Simulation summary

| crystal | space group | case | theory | remark | result |
|---|---|---|---|---|---|
| Ti3Co2NiSi3 | Cm | -0.75% isotropic strain within the (001) plane | SevenNet-0 (machine-learned potential) | - | atomic volume 14.6 Å³/atom |
| ordered Sn0.5Ge0.5Se2 | - | ultrathin sheet | r2SCAN | - | lattice constant a 3.722 angstrom; cell length b 6.461 angstrom; mean NN distance 2.603 angstrom; thickness excluding van der Waals radii 3.099 angstrom |
| Fe9Al2Pt | P-3m1 | - | PBEsol | - | B0 160 GPa |
| Tl2PuCl6 | P-3m1 | - | r2SCAN | doubtful | harmonic average of the effective mass of holes over crystal directions 2.371 m_0 |